First-principles data

In(OH)2(H2O)–NHIn(OH)2(H2O) + H3O⁺(aq) (In–N acid hydrolysis, InN cluster model), 3 additional explicit water molecules, 1 M etchant, hydrolysis
functional: ωB97M-V/SMD//B3LYP-D4
remark: this method missed its lab check; the change with temperature is unreliable; the metal has fewer neighbors than in many solids, so may react far more easily than its film; the metal may hold too few waters; ωB97M-V's barriers on metals are below measured ones; forms with a further bridge, which can be much lower, were left out
ΔG‡ at 80 °C (maximum rise in G from the reactants or any prior minimum): 77.8 kJ mol⁻¹
log₁₀(k_TST/s⁻¹) per bond (80 °C, [etchant] = 1 M): 1.4
ΔG‡ at 160 °C (maximum rise in G from the reactants or any prior minimum): 77.1 kJ mol⁻¹
log₁₀(k_TST/s⁻¹) per bond (160 °C, [etchant] = 1 M): 3.7

aqueous cleavage of the Ge-Ge bond of Ge(OH)-Ge at a corner of a ten-atom cage cut from germanium and capped with H, as on a (111) face (a cluster model of germanium) by HF, 1 M etchant, 3 more waters treated explicitly, associative channel
functional: ωB97M-V/SMD//B3LYP-D4
remark: this method missed its lab check; the change with temperature is unreliable; rough, as its top isn't a saddle; ωB97M-V's barriers for Ge and SiGe are far above those from measured etch rates
ΔG‡ at 80 °C (maximum rise in G from the reactants or any prior minimum): 140.1 kJ mol⁻¹
log₁₀(k_TST/s⁻¹) per bond (80 °C, [etchant] = 1 M): -7.9

the aqueous cleavage of the Si-O bond of Si(OSiH3)2(OH)-OH (a cluster model of SiO2) by water, 3 further explicit waters, in pure water, associative path
functional: ωB97M-V/SMD//B3LYP-D4
remark: this method missed its lab check; the change with temperature is unreliable
ΔG‡ at 80 °C (maximum rise in G from the reactants or any prior minimum): 101.2 kJ mol⁻¹
log10 of the reaction rate per bond in 1/s from the Eyring equation for pure water at 80 °C: -2.1
ΔG‡ at 160 °C (maximum rise in G from the reactants or any prior minimum): 117.5 kJ mol⁻¹
log10 of the reaction rate per bond in 1/s from the Eyring equation for pure water at 160 °C: -1.2

attack of H3PO4(aq) that breaks the Si–N bond of SiF3-NHSiH3 (a cluster representing silicon nitride), no additional explicit H2O molecules, 1 mol/L etchant, associative route
functional: ωB97M-V/SMD//B3LYP-D4
remark: this method missed its lab check; the change with temperature is unreliable; ωB97M-V's Si-N barriers are far below those from measured etch rates
ΔG‡ at 80 °C (maximum rise in G from the reactants or any prior minimum): 40.1 kJ mol⁻¹
log₁₀(k_TST/s⁻¹) per bond (80 °C, [etchant] = 1 M): 6.9
ΔG‡ at 160 °C (maximum rise in G from the reactants or any prior minimum): 54.6 kJ mol⁻¹
log₁₀(k_TST/s⁻¹) per bond (160 °C, [etchant] = 1 M): 6.4

the aqueous cleavage of the Si-N bond of SiF2-NH in the ring SiF2NH(SiH2NH) (a cluster model of silicon nitride) by HF, 3 further explicit waters, etchant at 1 mol/L, associative path
functional: ωB97M-V/SMD//B3LYP-D4
remark: this method missed its lab check; the change with temperature is unreliable; ωB97M-V's Si-N barriers are far below those from measured etch rates
ΔG‡ at 80 °C (maximum rise in G from the reactants or any prior minimum): 41.5 kJ mol⁻¹
log₁₀(k_TST/s⁻¹) per bond (80 °C, [etchant] = 1 M): 6.7

acetic acid-induced Sn–O scission in Sn(OH)3-OSn(OH)3 (a cluster mimicking SnO2) in aqueous medium, 3 additional explicit H₂O, etchant at 1 mol L⁻¹, path starting with binding of the new group at the metal center
functional: ωB97M-V/SMD//B3LYP-D4
remark: this method missed its lab check; the change with temperature is unreliable; the metal has fewer neighbors than in many solids, so may react far more easily than its film; the metal may hold too few waters; ωB97M-V's barriers on metals are below measured ones; forms with a further bridge, which can be much lower, were left out
Gibbs energy of activation at 80 °C taken as the largest increase from the reactants or any preceding minimum on or off the reaction path: 49.2 kJ mol⁻¹

aqueous-phase hydrolysis of the Mo-O linkage by water in the MoO2(OH)-OMoO2OH cluster representing MoO3, hydrolysis in pure water, 6 additional explicit water molecules
functional: ωB97M-V/SMD//B3LYP-D4
remark: this method missed its lab check; the change with temperature is unreliable; the metal has fewer neighbors than in many solids, so may react far more easily than its film; the metal may hold too few waters; ωB97M-V's barriers on metals are below measured ones; forms with a further bridge, which can be much lower, were left out
ΔG‡ at 80 °C (maximum rise in G from the reactants or any prior minimum): 49.9 kJ mol⁻¹
log10 of the reaction rate per bond in 1/s from the Eyring equation for pure water at 80 °C: 5.5
ΔG‡ at 160 °C (maximum rise in G from the reactants or any prior minimum): 51.8 kJ mol⁻¹
log10 of the reaction rate per bond in 1/s from the Eyring equation for pure water at 160 °C: 6.7

Sc–O bond rupture upon HF2⁻ attack on the Sc-silicate model compound Sc(OH)2(H2O)-OSi(OH)3 in aqueous media, 3 additional explicit H₂O, etchant at 1 mol L⁻¹, path starting with binding of the new group at the metal center
functional: ωB97M-V/SMD//B3LYP-D4
remark: this method missed its lab check; the change with temperature is unreliable; the metal has fewer neighbors than in many solids, so may react far more easily than its film; the metal may hold too few waters; ωB97M-V's barriers on metals are below measured ones; forms with a further bridge, which can be much lower, were left out
ΔG‡ at 80 °C (maximum rise in G from the reactants or any prior minimum): 47.3 kJ mol⁻¹
log₁₀(k_TST/s⁻¹) per bond (80 °C, [etchant] = 1 M): 5.9

the aqueous cleavage of the Si-N bond of Si(NHSiH3)(NH2)2-NHSiH3 (a cluster model of silicon nitride) by H2F3⁻, 3 further explicit waters, etchant at 1 mol/L, associative path
functional: ωB97M-V/SMD//B3LYP-D4
remark: this method missed its lab check; the change with temperature is unreliable; probably overstates the barrier, as another protonated group would leave first; ωB97M-V's Si-N barriers are far below those from measured etch rates
ΔG‡ at 80 °C (maximum rise in G from the reactants or any prior minimum): 42.5 kJ mol⁻¹
log₁₀(k_TST/s⁻¹) per bond (80 °C, [etchant] = 1 M): 6.6

Si(OH)-Si bond at a vertex of a ten-atom silicon cage with H caps, as on Si(111), under aqueous H2O2/NH3 oxidation, extra explicit H2O: 3, etchant: 1 M and preassociated, oxidation: multistep
functional: ωB97M-V/SMD//B3LYP-D4
remark: this method missed its lab check; the change with temperature is unreliable; rough, as its top isn't a saddle
ΔG‡ at 80 °C (maximum rise in G from the reactants or any prior minimum): 70.0 kJ mol⁻¹
log10 of the reaction rate per bond in 1/s from the Eyring equation at 80 °C with the preassociated etchant complex at 1 M: 2.5

aqueous cleavage of the Si-O bond of Si(OH)3-OC(O)CH3 (a cluster model of deposited SiO2) by OH⁻, 1 M etchant, 3 more waters treated explicitly, associative channel
functional: ωB97M-V/SMD//B3LYP-D4
remark: this method missed its lab check; the change with temperature is unreliable
ΔG‡ at 80 °C (maximum rise in G from the reactants or any prior minimum): 52.3 kJ mol⁻¹
log₁₀(k_TST/s⁻¹) per bond (80 °C, [etchant] = 1 M): 5.1

Zr(OH)3–OZr(OH)3 + H3O⁺(aq) (Zr–O acid hydrolysis, ZrO2 cluster model), 1 extra explicit H2O, etchant concentration 1 mol/L, hydrolytic mechanism
functional: ωB97M-V/SMD//B3LYP-D4
remark: this method missed its lab check; the change with temperature is unreliable; a structure keeps a stray imaginary mode; the metal has fewer neighbors than in many solids, so may react far more easily than its film; the metal may hold too few waters; with so few waters the barrier may be far off; ωB97M-V's barriers on metals are below measured ones; forms with a further bridge, which can be much lower, were left out
ΔG‡ at 80 °C (maximum rise in G from the reactants or any prior minimum): 55.7 kJ mol⁻¹
log₁₀(k_TST/s⁻¹) per bond (80 °C, [etchant] = 1 M): 4.6
ΔG‡ at 160 °C (maximum rise in G from the reactants or any prior minimum): 57.4 kJ mol⁻¹
log₁₀(k_TST/s⁻¹) per bond (160 °C, [etchant] = 1 M): 6.0

aqueous cleavage of the Si-H bond of SiF3-H by F⁻ with NH4⁺, 1 M pre-complexed etchant, +3 explicit H2O, associative route
functional: ωB97M-V/SMD//B3LYP-D4
remark: this method missed its lab check; the change with temperature is unreliable
ΔG‡ at 80 °C (maximum rise in G from the reactants or any prior minimum): 69.4 kJ mol⁻¹
log10 of the reaction rate per bond in 1/s from the Eyring equation at 80 °C with the preassociated etchant complex at 1 M: 2.6

solution-phase oxidation of the Si-Si linkage of SiH(OSiH3)2-SiH3 (a molecular cluster representing silicon's native oxide) by H2O2 together with NH3 in water, extra explicit H2O: 3, etchant: 1 M and preassociated, oxidation: multistep
functional: ωB97M-V/SMD//B3LYP-D4
remark: this method missed its lab check; the change with temperature is unreliable; rough, as its top isn't a saddle
ΔG‡ at 80 °C (maximum rise in G from the reactants or any prior minimum): 68.6 kJ mol⁻¹
log10 of the reaction rate per bond in 1/s from the Eyring equation at 80 °C with the preassociated etchant complex at 1 M: 2.7

Br2-induced oxidation in water of the Al–As linkage in an Al(OH)2(H2O)–AsH2 cluster representing AlAs, 3 additional explicit water molecules, 1 M etchant, stepwise oxidation
functional: ωB97M-V/SMD//B3LYP-D4
remark: this method missed its lab check; the change with temperature is unreliable; rough, as its top isn't a saddle; the metal has fewer neighbors than in many solids, so may react far more easily than its film; the metal may hold too few waters; ωB97M-V's barriers on metals are below measured ones
ΔG‡ at 80 °C (maximum rise in G from the reactants or any prior minimum): 16.6 kJ mol⁻¹
log₁₀(k_TST/s⁻¹) per bond (80 °C, [etchant] = 1 M): 10.4

aqueous oxidation of the Si(OH)F-Si back bond at an edge site of an H-capped Si10 cluster modelling silicon (100), by H2O2 with F⁻, extra explicit H2O: 3, etchant: 1 M and preassociated, oxidation: multistep
functional: ωB97M-V/SMD//B3LYP-D4
remark: this method missed its lab check; the change with temperature is unreliable
ΔG‡ at 80 °C (maximum rise in G from the reactants or any prior minimum): 50.5 kJ mol⁻¹
log10 of the reaction rate per bond in 1/s from the Eyring equation at 80 °C with the preassociated etchant complex at 1 M: 5.4

ethylenediamine-assisted hydrolysis of the Si–C bond in the low-k organosilicate cluster model Si(OH)2F–CH3 in aqueous solution, 1 M etchant, 3 more waters treated explicitly, associative channel
functional: ωB97M-V/SMD//B3LYP-D4
remark: this method missed its lab check; the change with temperature is unreliable
ΔG‡ at 80 °C (maximum rise in G from the reactants or any prior minimum): 143.0 kJ mol⁻¹
log₁₀(k_TST/s⁻¹) per bond (80 °C, [etchant] = 1 M): -8.3

aqueous-phase hydrolysis of the Ge-Si linkage by water in the GeH2(SiH3)-SiH3 cluster representing SiGe, microsolvated with 1 extra H2O, in neat H2O, adduct-free direct route
functional: ωB97M-V/SMD//B3LYP-D4
remark: this method missed its lab check; the change with temperature is unreliable; ωB97M-V's barriers for Ge and SiGe are far above those from measured etch rates
ΔG‡ at 80 °C (maximum rise in G from the reactants or any prior minimum): 214.4 kJ mol⁻¹
log10 of the reaction rate per bond in 1/s from the Eyring equation for pure water at 80 °C: -18.9
ΔG‡ at 160 °C (maximum rise in G from the reactants or any prior minimum): 224.3 kJ mol⁻¹
log10 of the reaction rate per bond in 1/s from the Eyring equation for pure water at 160 °C: -14.1

Si–Ge bond cleavage in Si(OH)3-GeH3 (SiGe cluster model) by OH⁻ and N(CH3)4⁺ in aqueous solution, 1 M pre-complexed etchant, +3 explicit H2O, associative route
functional: ωB97M-V/SMD//B3LYP-D4
remark: this method missed its lab check; the change with temperature is unreliable; ωB97M-V's barriers for Ge and SiGe are far above those from measured etch rates
ΔG‡ at 80 °C (maximum rise in G from the reactants or any prior minimum): 58.1 kJ mol⁻¹
log10 of the reaction rate per bond in 1/s from the Eyring equation at 80 °C with the preassociated etchant complex at 1 M: 4.3

aqueous-phase hydrolysis of the Ta-O linkage by water in the TaO(OH)2-OTaO(OH)2 cluster representing Ta2O5, hydrolysis in pure water, 2 additional explicit water molecules
functional: ωB97M-V/SMD//B3LYP-D4
remark: this method missed its lab check; the change with temperature is unreliable; rough, as its top isn't a saddle; the metal has fewer neighbors than in many solids, so may react far more easily than its film; the metal may hold too few waters; ωB97M-V's barriers on metals are below measured ones; forms with a further bridge, which can be much lower, were left out
ΔG‡ at 80 °C (maximum rise in G from the reactants or any prior minimum): 54.0 kJ mol⁻¹
log10 of the reaction rate per bond in 1/s from the Eyring equation for pure water at 80 °C: 4.9
ΔG‡ at 160 °C (maximum rise in G from the reactants or any prior minimum): 54.6 kJ mol⁻¹
log10 of the reaction rate per bond in 1/s from the Eyring equation for pure water at 160 °C: 6.4

aqueous cleavage of the Si-O bond of Si(OH)3-OSO2OH (a cluster model of SiO2 in sulfuric acid) by HO2⁻ (keeping its O-O bond), 1 M etchant, 3 more waters treated explicitly, associative channel
functional: ωB97M-V/SMD//B3LYP-D4
remark: this method missed its lab check; the change with temperature is unreliable
ΔG‡ at 80 °C (maximum rise in G from the reactants or any prior minimum): 48.6 kJ mol⁻¹
log₁₀(k_TST/s⁻¹) per bond (80 °C, [etchant] = 1 M): 5.7

aqueous Si(SiH3)3–F + H2O reaction (Si–F cleavage, cluster model of Si following a halogen etch), 2 additional explicit water molecules, pure water, associative mechanism
functional: ωB97M-V/SMD//B3LYP-D4
remark: this method missed its lab check; the change with temperature is unreliable
ΔG‡ at 80 °C (maximum rise in G from the reactants or any prior minimum): 92.2 kJ mol⁻¹
log10 of the reaction rate per bond in 1/s from the Eyring equation for pure water at 80 °C: -0.8
ΔG‡ at 160 °C (maximum rise in G from the reactants or any prior minimum): 107.5 kJ mol⁻¹
log10 of the reaction rate per bond in 1/s from the Eyring equation for pure water at 160 °C: 0.0

aqueous-phase Si–Cl bond breaking induced by the HF2⁻ ion in Si(SiH3)3–Cl (model cluster for halogen-etched silicon), 1 M etchant, 3 more waters treated explicitly, associative channel
functional: ωB97M-V/SMD//B3LYP-D4
remark: this method missed its lab check; the change with temperature is unreliable
ΔG‡ at 80 °C (maximum rise in G from the reactants or any prior minimum): 27.5 kJ mol⁻¹
log₁₀(k_TST/s⁻¹) per bond (80 °C, [etchant] = 1 M): 8.8

Si-H bond cleavage of cluster SiH2(GeH3)-H (SiGe model) by F⁻(aq) with NH4⁺(aq), 1 M pre-complexed etchant, +3 explicit H2O, associative route
functional: ωB97M-V/SMD//B3LYP-D4
remark: this method missed its lab check; the change with temperature is unreliable
ΔG‡ at 80 °C (maximum rise in G from the reactants or any prior minimum): 103.8 kJ mol⁻¹
log10 of the reaction rate per bond in 1/s from the Eyring equation at 80 °C with the preassociated etchant complex at 1 M: -2.5